Simulation summary

According to DD-PBE0 on HSE06 geometries, Rh(Ga) in GaN (charge 0, spin 1, about C3v symmetry, nucleus: N with 3 Ga at 1.96 Å and 1 Rh at 1.99 Å, 1.99 Å from the atom with the most spin) has an isotropic ¹⁴N hyperfine coupling a of -1.06 MHz, an axial ¹⁴N hyperfine coupling b (A∥ = a + 2b) of -1.28 MHz, a quadrupole coupling eQVzz/h of ¹⁴N of 2.26 MHz and a net spin on the atom (in its Voronoi cell) of 0.011 electrons.